{"compound": "TiN", "space_group": "Fm-3m", "system": "in biaxial tension in (110), equal strains in the plane, free along its normal", "method": "r²SCAN", "remark": "run without spin, though a magnetic state lies lower at the highest stress; past the first instability in r2SCAN", "mean in-plane true stress (at 22% biaxial strain) [GPa]": 61.0, "mean in-plane true stress (at 24% biaxial strain) [GPa]": 61.2, "mean in-plane true stress (at 26% biaxial strain) [GPa]": 60.7, "mean in-plane true stress (at 28% biaxial strain) [GPa]": 59.6}